Relaxed structures from a DFT study of interstitial Ni at the threading edge (a-type) dislocation in GaN (P63mc)

They can include metastable forms and reference structures, such as a clean host or a free molecule. Learned potentials proposed many of the starting structures, and made any amorphous part.

The defect in the dipole's cell (Ga340N340Ni), relaxed in r2SCAN:
681
Lattice="27.1054 0 -0.0001 1.511 27.6512 -0.0001 0 0 10.3674" pbc="T T T"
Ga 19.521 1.54 0
Ga 22.858 1.594 0
Ga 26.251 1.757 0
Ga 2.559 1.941 0
Ga 4.123 4.736 0
Ga 7.868 4.753 0
Ga 24.164 9.846 -0.001
Ga 27.197 10.034 -0.001
Ga 2.904 15.967 0.001
Ga 5.972 16.05 0
Ga 9.045 16.008 0.001
Ga 22.508 18.028 0.017
Ga 1.305 18.684 0.004
Ga 10.613 18.744 0.001
Ga 4.394 18.794 0.003
Ga 7.509 18.813 0.002
Ga 18.672 21.071 0.01
Ga 26.658 21.363 0.01
Ga 2.719 21.5 0.003
Ga 9.109 21.545 0
Ga 5.913 21.563 0.001
Ga 21.036 23.612 0.042
Ga 17.498 23.898 0.005
Ga 24.587 23.936 0.008
Ga 14.121 24.088 0
Ga 27.984 24.125 0.005
Ga 4.215 24.256 0.001
Ga 7.51 24.293 0
Ga 19.351 26.465 0.001
Ga 22.717 26.471 0.003
Ga 15.936 26.662 0.001
Ga 26.152 26.673 0.004
Ga 12.549 26.845 0
Ga 2.455 26.855 0.002
Ga 5.841 27.003 -0.001
Ga 23.534 21.173 0.057
N 20.978 20.637 1.297
N 17.977 9.813 1.942
N 21.077 9.777 1.942
N 14.906 9.949 1.944
N 24.169 9.855 1.942
N 27.211 10.047 1.942
N 11.878 10.139 1.943
N 3.035 10.371 1.923
N 8.943 10.413 1.923
N 5.989 10.646 1.899
N 19.524 12.558 1.931
N 22.573 12.579 1.932
N 16.499 12.697 1.936
N 25.585 12.765 1.938
N 13.505 12.907 1.941
N 1.437 13.061 1.936
N 10.531 13.129 1.937
N 4.439 13.288 1.929
N 7.526 13.309 1.929
N 21.033 15.288 1.908
N 18.034 15.417 1.921
N 24.033 15.457 1.93
N 15.072 15.673 1.939
N 26.98 15.775 1.94
N 12.08 15.872 1.94
N 2.891 15.985 1.94
N 9.055 16.026 1.939
N 5.971 16.064 1.94
N 19.549 18.072 1.91
N 22.492 18.071 1.921
N 16.659 18.428 1.93
N 25.382 18.492 1.936
N 13.66 18.616 1.941
N 1.304 18.695 1.947
N 4.393 18.801 1.947
N 7.509 18.82 1.946
N 10.61 18.755 1.944
N 15.396 21.311 1.947
N 12.273 21.455 1.949
N 19.522 1.524 1.966
N 16.194 1.583 1.965
N 22.859 1.571 1.966
N 12.818 1.747 1.964
N 26.254 1.729 1.965
N 2.564 1.916 1.967
N 9.422 1.929 1.966
N 5.997 2.093 1.973
N 17.883 4.274 1.959
N 21.164 4.26 1.959
N 24.471 4.332 1.96
N 14.589 4.367 1.96
N 0.731 4.495 1.963
N 11.245 4.534 1.963
N 4.17 4.708 1.971
N 7.82 4.727 1.972
N 19.524 7.006 1.952
N 22.732 7.028 1.952
N 16.325 7.07 1.952
N 25.953 7.141 1.953
N 13.123 7.208 1.954
N 2.093 7.357 1.951
N 9.894 7.409 1.952
N 5.212 7.793 1.95
N 6.781 7.804 1.951
N 18.385 21.173 1.959
N 23.642 21.204 1.992
N 26.671 21.358 1.963
N 2.722 21.494 1.955
N 9.103 21.543 1.952
N 5.912 21.558 1.953
N 21.032 23.646 2.008
N 17.486 23.895 1.967
N 24.588 23.914 1.971
N 14.115 24.072 1.96
N 27.983 24.096 1.965
N 4.213 24.235 1.961
N 10.798 24.22 1.959
N 7.509 24.278 1.96
N 19.348 26.455 1.973
N 22.72 26.456 1.975
N 15.933 26.64 1.966
N 26.153 26.642 1.968
N 2.454 26.824 1.965
N 12.548 26.821 1.963
N 5.837 26.977 1.966
N 9.179 26.976 1.966
Ga 19.701 19.902 2.447
Ga 22.315 19.914 2.377
Ga 17.851 0.665 2.592
Ga 21.194 0.664 2.593
Ga 14.471 0.826 2.593
Ga 24.59 0.826 2.595
Ga 0.893 1.008 2.595
Ga 11.084 1.008 2.593
Ga 4.312 1.178 2.591
Ga 7.681 1.179 2.591
Ga 16.219 3.432 2.591
Ga 19.521 3.373 2.592
Ga 22.83 3.417 2.592
Ga 12.883 3.587 2.591
Ga 26.186 3.566 2.592
Ga 2.484 3.754 2.596
Ga 9.5 3.771 2.595
Ga 5.997 3.97 2.596
Ga 17.91 6.117 2.591
Ga 21.134 6.102 2.591
Ga 14.688 6.212 2.59
Ga 24.372 6.173 2.59
Ga 0.528 6.33 2.59
Ga 11.451 6.374 2.589
Ga 3.819 6.53 2.591
Ga 8.176 6.551 2.592
Ga 19.519 8.844 2.591
Ga 16.402 8.911 2.592
Ga 22.649 8.865 2.592
Ga 25.756 8.976 2.594
Ga 13.324 9.051 2.593
Ga 1.701 9.181 2.596
Ga 10.291 9.241 2.595
Ga 4.611 9.549 2.589
Ga 7.378 9.565 2.588
Ga 17.977 11.643 2.589
Ga 21.056 11.605 2.588
Ga 24.131 11.686 2.591
Ga 14.942 11.79 2.59
Ga 27.155 11.888 2.592
Ga 11.943 11.989 2.59
Ga 3.009 12.192 2.591
Ga 8.971 12.233 2.591
Ga 5.988 12.401 2.591
Ga 19.506 14.373 2.58
Ga 22.574 14.395 2.582
Ga 16.488 14.527 2.585
Ga 25.593 14.594 2.591
Ga 13.514 14.754 2.588
Ga 1.444 14.892 2.591
Ga 10.523 14.96 2.591
Ga 4.45 15.091 2.594
Ga 7.506 15.112 2.593
Ga 21.021 17.074 2.572
Ga 18.018 17.229 2.574
Ga 24.045 17.27 2.591
Ga 15.101 17.518 2.584
Ga 26.956 17.613 2.589
Ga 12.096 17.709 2.59
Ga 2.875 17.807 2.595
Ga 9.045 17.849 2.592
Ga 5.956 17.884 2.594
Ga 16.851 20.256 2.605
Ga 25.202 20.311 2.625
Ga 1.179 20.52 2.6
Ga 13.795 20.45 2.588
Ga 4.333 20.628 2.594
Ga 7.505 20.649 2.592
Ga 10.667 20.586 2.59
Ga 19.129 22.891 2.572
Ga 22.933 22.929 2.59
Ga 15.739 23.123 2.578
Ga 26.345 23.167 2.588
Ga 2.582 23.321 2.591
Ga 12.418 23.285 2.586
Ga 5.873 23.39 2.59
Ga 9.14 23.377 2.589
Ga 21.031 25.537 2.594
Ga 17.593 25.72 2.592
Ga 24.483 25.737 2.597
Ga 14.198 25.902 2.59
Ga 27.898 25.923 2.595
Ga 4.176 26.072 2.592
Ga 7.508 26.119 2.59
Ga 10.833 26.059 2.59
N 20.225 19.876 4.391
N 21.814 19.891 4.362
N 17.914 6.121 4.544
N 21.128 6.109 4.544
N 14.712 6.212 4.543
N 24.347 6.178 4.543
N 0.446 6.322 4.54
N 11.536 6.361 4.54
N 3.561 6.49 4.52
N 8.439 6.509 4.521
N 19.516 8.839 4.536
N 16.404 8.902 4.536
N 22.642 8.86 4.535
N 13.342 9.036 4.535
N 25.739 8.967 4.534
N 1.661 9.164 4.531
N 10.333 9.218 4.531
N 4.539 9.535 4.5
N 7.453 9.551 4.501
N 17.968 11.63 4.528
N 21.055 11.595 4.528
N 24.137 11.673 4.529
N 14.937 11.777 4.532
N 27.157 11.878 4.532
N 11.94 11.97 4.534
N 3.003 12.188 4.522
N 8.977 12.227 4.523
N 5.989 12.366 4.511
N 19.497 14.351 4.513
N 22.583 14.374 4.515
N 16.488 14.523 4.525
N 25.59 14.596 4.53
N 13.509 14.737 4.533
N 1.446 14.884 4.531
N 10.517 14.949 4.531
N 4.454 15.076 4.528
N 7.498 15.096 4.528
N 21.028 17.021 4.488
N 18.064 17.245 4.505
N 23.993 17.294 4.52
N 15.127 17.507 4.531
N 26.928 17.607 4.535
N 12.105 17.699 4.536
N 2.864 17.8 4.538
N 9.043 17.84 4.536
N 5.951 17.878 4.537
N 13.874 20.444 4.547
N 4.307 20.63 4.548
N 10.689 20.584 4.545
N 7.502 20.651 4.545
N 15.767 23.128 4.55
N 17.847 0.688 4.561
N 21.197 0.689 4.562
N 14.472 0.848 4.557
N 24.587 0.852 4.558
N 0.89 1.034 4.558
N 11.085 1.03 4.557
N 4.316 1.21 4.562
N 7.677 1.209 4.561
N 16.22 3.448 4.553
N 19.52 3.388 4.553
N 22.828 3.437 4.553
N 12.891 3.601 4.553
N 26.177 3.584 4.553
N 2.47 3.769 4.56
N 9.514 3.781 4.56
N 5.997 4.03 4.572
N 17.084 20.236 4.554
N 24.971 20.298 4.571
N 28.205 20.517 4.555
N 19.195 22.931 4.554
N 22.869 22.958 4.564
N 26.314 23.175 4.557
N 2.568 23.333 4.554
N 12.428 23.293 4.551
N 5.868 23.402 4.551
N 9.142 23.387 4.55
N 21.032 25.571 4.575
N 17.6 25.736 4.562
N 24.474 25.753 4.566
N 14.202 25.921 4.556
N 27.892 25.945 4.559
N 4.176 26.097 4.557
N 7.507 26.138 4.555
N 10.831 26.081 4.556
Ga 4.885 7.712 5.085
Ga 7.111 7.726 5.086
Ga 19.631 18.115 5.126
Ga 22.408 18.142 5.125
Ga 18.817 21.108 5.144
Ga 19.521 1.544 5.184
Ga 16.191 1.605 5.183
Ga 22.859 1.596 5.184
Ga 12.822 1.767 5.183
Ga 26.249 1.754 5.184
Ga 2.558 1.938 5.184
Ga 9.428 1.948 5.182
Ga 5.997 2.125 5.18
Ga 17.884 4.286 5.181
Ga 21.162 4.274 5.181
Ga 24.464 4.35 5.18
Ga 14.596 4.38 5.179
Ga 0.71 4.508 5.178
Ga 11.265 4.542 5.176
Ga 4.122 4.736 5.184
Ga 7.868 4.752 5.184
Ga 19.523 7.009 5.18
Ga 22.718 7.032 5.18
Ga 16.336 7.07 5.179
Ga 25.909 7.143 5.178
Ga 13.169 7.205 5.177
Ga 1.945 7.349 5.179
Ga 10.044 7.397 5.178
Ga 17.974 9.804 5.181
Ga 21.073 9.771 5.181
Ga 24.164 9.849 5.183
Ga 14.911 9.939 5.181
Ga 27.194 10.041 5.183
Ga 11.895 10.124 5.182
Ga 3.012 10.371 5.178
Ga 8.968 10.41 5.178
Ga 5.99 10.57 5.166
Ga 19.517 12.544 5.178
Ga 22.578 12.567 5.181
Ga 16.494 12.69 5.179
Ga 25.588 12.762 5.182
Ga 13.498 12.889 5.181
Ga 1.444 13.053 5.182
Ga 10.525 13.117 5.182
Ga 4.452 13.261 5.182
Ga 7.513 13.28 5.182
Ga 21.034 15.26 5.176
Ga 18.047 15.421 5.173
Ga 24.016 15.466 5.178
Ga 15.069 15.657 5.179
Ga 26.984 15.765 5.184
Ga 12.074 15.856 5.183
Ga 2.897 15.969 5.186
Ga 9.044 16.009 5.185
Ga 5.969 16.051 5.185
Ga 16.707 18.406 5.185
Ga 25.339 18.474 5.201
Ga 13.683 18.6 5.184
Ga 1.28 18.68 5.19
Ga 10.614 18.743 5.186
Ga 4.382 18.793 5.188
Ga 7.505 18.813 5.186
Ga 23.217 21.13 5.153
Ga 15.538 21.292 5.178
Ga 26.531 21.343 5.188
Ga 2.674 21.493 5.187
Ga 9.111 21.544 5.184
Ga 12.318 21.45 5.182
Ga 5.899 21.56 5.185
Ga 21.031 23.69 5.189
Ga 17.515 23.89 5.182
Ga 24.557 23.911 5.192
Ga 14.132 24.08 5.18
Ga 27.962 24.107 5.186
Ga 4.206 24.249 5.185
Ga 10.803 24.232 5.182
Ga 7.508 24.29 5.183
Ga 19.346 26.482 5.188
Ga 22.719 26.485 5.189
Ga 15.938 26.658 5.185
Ga 26.145 26.665 5.188
Ga 2.449 26.848 5.186
Ga 12.551 26.841 5.183
Ga 5.839 27 5.183
Ga 9.176 26.997 5.182
N 19.569 18.129 7.046
N 22.442 18.148 7.05
N 19.522 1.52 7.149
N 16.196 1.579 7.15
N 12.82 1.744 7.148
N 26.252 1.725 7.149
N 9.423 1.927 7.15
N 17.884 4.272 7.143
N 21.164 4.258 7.143
N 24.47 4.331 7.144
N 14.59 4.366 7.144
N 0.73 4.494 7.146
N 11.245 4.533 7.147
N 19.524 7.006 7.135
N 22.732 7.028 7.136
N 16.325 7.07 7.136
N 25.953 7.142 7.137
N 13.124 7.208 7.138
N 2.092 7.358 7.135
N 9.894 7.409 7.135
N 5.212 7.794 7.133
N 6.78 7.804 7.134
N 17.977 9.814 7.126
N 21.076 9.778 7.126
N 24.168 9.857 7.126
N 14.907 9.951 7.128
N 11.879 10.139 7.127
N 27.209 10.051 7.125
N 3.034 10.373 7.107
N 8.943 10.413 7.107
N 5.988 10.647 7.083
N 19.524 12.56 7.114
N 22.571 12.584 7.116
N 16.503 12.705 7.121
N 25.578 12.776 7.12
N 13.507 12.91 7.125
N 1.434 13.065 7.12
N 10.532 13.13 7.12
N 4.437 13.29 7.113
N 7.526 13.309 7.113
N 21.031 15.292 7.097
N 18.046 15.432 7.107
N 24.012 15.479 7.108
N 15.078 15.679 7.122
N 26.972 15.783 7.125
N 12.084 15.875 7.124
N 2.886 15.988 7.124
N 9.056 16.027 7.123
N 5.969 16.065 7.123
N 16.679 18.432 7.119
N 25.354 18.498 7.134
N 13.673 18.618 7.125
N 1.286 18.694 7.13
N 4.386 18.8 7.13
N 7.509 18.82 7.129
N 10.616 18.755 7.128
N 18.621 21.119 7.075
N 23.38 21.142 7.092
N 15.464 21.308 7.123
N 26.595 21.352 7.128
N 2.696 21.49 7.136
N 9.108 21.541 7.135
N 12.298 21.452 7.132
N 5.906 21.556 7.136
N 17.501 23.867 7.149
N 14.122 24.066 7.141
N 27.975 24.088 7.146
N 4.21 24.231 7.144
N 10.801 24.217 7.142
N 7.509 24.276 7.143
N 15.938 26.631 7.149
N 2.452 26.82 7.148
N 12.55 26.818 7.146
N 5.836 26.975 7.15
N 9.18 26.974 7.149
N 22.856 1.566 7.151
N 2.563 1.914 7.15
N 5.997 2.092 7.157
N 4.169 4.708 7.155
N 7.82 4.726 7.155
N 21.028 23.609 7.172
N 24.57 23.881 7.157
N 19.351 26.443 7.16
N 22.715 26.443 7.161
N 26.147 26.632 7.151
Ga 21.018 17.083 7.737
Ga 17.852 0.657 7.778
Ga 21.192 0.657 7.779
Ga 14.473 0.821 7.776
Ga 24.587 0.82 7.778
Ga 0.892 1.005 7.778
Ga 11.085 1.006 7.776
Ga 4.311 1.177 7.774
Ga 7.682 1.178 7.774
Ga 16.22 3.429 7.775
Ga 19.521 3.369 7.776
Ga 22.829 3.414 7.776
Ga 12.884 3.585 7.775
Ga 26.185 3.563 7.776
Ga 2.484 3.753 7.78
Ga 9.501 3.77 7.779
Ga 5.997 3.97 7.78
Ga 17.91 6.116 7.774
Ga 21.134 6.101 7.774
Ga 14.688 6.211 7.774
Ga 24.372 6.172 7.774
Ga 0.528 6.33 7.774
Ga 11.451 6.374 7.773
Ga 3.818 6.531 7.775
Ga 8.176 6.551 7.776
Ga 19.519 8.844 7.775
Ga 16.403 8.911 7.776
Ga 22.648 8.865 7.776
Ga 25.755 8.977 7.777
Ga 13.325 9.052 7.777
Ga 1.699 9.183 7.779
Ga 10.292 9.241 7.778
Ga 4.611 9.55 7.772
Ga 7.378 9.566 7.772
Ga 17.978 11.645 7.773
Ga 21.056 11.606 7.772
Ga 24.13 11.689 7.774
Ga 14.944 11.794 7.774
Ga 27.15 11.893 7.774
Ga 11.944 11.99 7.774
Ga 3.006 12.194 7.775
Ga 8.972 12.234 7.774
Ga 5.987 12.402 7.774
Ga 19.506 14.372 7.768
Ga 22.573 14.397 7.771
Ga 16.495 14.537 7.769
Ga 25.58 14.608 7.771
Ga 13.518 14.757 7.772
Ga 1.438 14.896 7.776
Ga 10.525 14.962 7.774
Ga 4.447 15.093 7.777
Ga 7.506 15.113 7.777
Ga 18.045 17.246 7.755
Ga 23.998 17.294 7.765
Ga 15.113 17.523 7.774
Ga 26.939 17.619 7.784
Ga 12.104 17.712 7.774
Ga 2.865 17.81 7.779
Ga 5.953 17.886 7.777
Ga 9.047 17.85 7.776
Ga 16.935 20.263 7.753
Ga 25.104 20.326 7.776
Ga 1.139 20.521 7.772
Ga 13.831 20.451 7.767
Ga 4.32 20.628 7.773
Ga 7.505 20.649 7.773
Ga 10.679 20.586 7.771
Ga 19.144 22.896 7.79
Ga 22.916 22.917 7.795
Ga 15.742 23.125 7.771
Ga 26.342 23.163 7.78
Ga 2.578 23.317 7.775
Ga 12.421 23.283 7.77
Ga 5.871 23.389 7.774
Ga 9.141 23.375 7.772
Ga 21.031 25.516 7.788
Ga 17.596 25.706 7.776
Ga 24.478 25.72 7.777
Ga 14.199 25.899 7.773
Ga 27.897 25.918 7.777
Ga 4.175 26.07 7.775
Ga 7.508 26.118 7.774
Ga 10.834 26.058 7.773
Ga 19.763 19.849 7.859
Ga 22.242 19.857 7.884
N 17.85 0.678 9.745
N 21.195 0.681 9.746
N 14.471 0.85 9.739
N 24.589 0.857 9.74
N 0.893 1.04 9.741
N 11.084 1.033 9.74
N 4.317 1.213 9.745
N 7.677 1.211 9.745
N 16.221 3.445 9.736
N 19.52 3.385 9.737
N 22.827 3.435 9.737
N 12.891 3.602 9.736
N 26.177 3.586 9.736
N 2.471 3.77 9.743
N 9.514 3.782 9.743
N 17.914 6.12 9.728
N 21.127 6.107 9.728
N 14.713 6.211 9.727
N 24.346 6.177 9.727
N 0.447 6.322 9.723
N 11.536 6.362 9.723
N 3.562 6.489 9.703
N 8.439 6.509 9.704
N 19.516 8.839 9.719
N 16.405 8.902 9.719
N 22.641 8.859 9.719
N 13.343 9.036 9.719
N 25.74 8.964 9.718
N 1.664 9.16 9.713
N 10.333 9.218 9.715
N 4.54 9.534 9.684
N 7.454 9.55 9.684
N 17.969 11.631 9.712
N 21.054 11.595 9.711
N 24.138 11.67 9.713
N 14.938 11.777 9.715
N 27.166 11.866 9.714
N 11.941 11.969 9.717
N 3.007 12.185 9.706
N 8.978 12.227 9.706
N 5.99 12.364 9.694
N 19.499 14.356 9.698
N 22.588 14.373 9.702
N 16.49 14.525 9.707
N 25.618 14.565 9.707
N 13.509 14.735 9.716
N 1.457 14.879 9.714
N 10.518 14.948 9.715
N 4.459 15.073 9.711
N 7.501 15.094 9.711
N 21.042 17.047 9.659
N 24.075 17.22 9.688
N 18.075 17.255 9.686
N 15.12 17.503 9.716
N 26.965 17.599 9.722
N 12.102 17.697 9.719
N 2.882 17.796 9.72
N 9.044 17.838 9.719
N 5.958 17.876 9.719
N 22.565 19.768 9.708
N 16.965 20.254 9.705
N 25.202 20.333 9.719
N 13.834 20.445 9.722
N 1.181 20.521 9.725
N 4.335 20.63 9.727
N 7.508 20.65 9.726
N 10.678 20.584 9.725
N 15.745 23.136 9.739
N 26.352 23.194 9.747
N 2.584 23.341 9.738
N 12.421 23.297 9.734
N 5.873 23.405 9.735
N 9.141 23.389 9.734
N 17.592 25.74 9.741
N 24.485 25.767 9.742
N 14.198 25.927 9.738
N 27.901 25.958 9.74
N 4.181 26.102 9.74
N 7.508 26.141 9.738
N 10.829 26.084 9.739
N 5.998 4.031 9.756
N 19.149 22.929 9.754
N 22.936 22.942 9.764
N 21.037 25.527 9.763
Ni 20.735 20.159 9.883
Ga 4.886 7.711 10.269
Ga 7.111 7.726 10.27
Ga 5.991 10.569 10.35
Ga 16.193 1.601 10.366
Ga 12.821 1.768 10.366
Ga 9.428 1.95 10.366
Ga 5.998 2.127 10.364
Ga 17.884 4.285 10.364
Ga 21.161 4.273 10.365
Ga 24.463 4.348 10.363
Ga 14.597 4.379 10.362
Ga 0.711 4.509 10.361
Ga 11.266 4.543 10.36
Ga 19.523 7.009 10.364
Ga 22.718 7.031 10.363
Ga 16.337 7.07 10.363
Ga 25.908 7.141 10.362
Ga 13.17 7.205 10.361
Ga 1.946 7.348 10.362
Ga 10.044 7.397 10.362
Ga 17.974 9.805 10.365
Ga 21.073 9.771 10.365
Ga 14.912 9.939 10.365
Ga 11.896 10.124 10.366
Ga 3.014 10.37 10.361
Ga 8.969 10.41 10.361
Ga 19.518 12.547 10.364
Ga 22.578 12.565 10.365
Ga 16.495 12.691 10.362
Ga 25.599 12.745 10.366
Ga 13.498 12.888 10.364
Ga 1.447 13.05 10.364
Ga 10.525 13.116 10.365
Ga 4.454 13.259 10.365
Ga 7.515 13.28 10.365
Ga 21.036 15.272 10.353
Ga 18.047 15.43 10.356
Ga 24.053 15.427 10.365
Ga 15.068 15.655 10.363
Ga 26.994 15.76 10.365
Ga 12.073 15.855 10.366
Ga 19.631 18.154 10.35
Ga 16.697 18.418 10.355
Ga 25.375 18.487 10.354
Ga 13.677 18.601 10.366
Ga 15.477 21.298 10.364
Ga 12.298 21.453 10.365
Ga 10.799 24.236 10.366
Ga 9.176 27 10.366
